Calculated properties

RPBE//r2SCAN+rVV10 gives the etch step (*O)3Zr(OH) + HCl(g) → (*O)3ZrCl + H2O(g) (HCl replacing OH; Zr in place of the reacting Si atom) on (101) surface of α-cristobalite SiO2 with a single-silanol density of 4.9 nm⁻² (1.63 nm² supercell) (remark: r2SCAN+rVV10 missed its lab check on barriers; a higher saddle may lie on the way; the saddle covers only a later part of the step; the saddle may be that of another motion) an Ea from the start of the path of 0.17 eV, a transition-state energy relative to the separated reactants of -0.61 eV and a maximum energy increase from any state to any later state along the reaction path, counting desorption of 0.33 eV.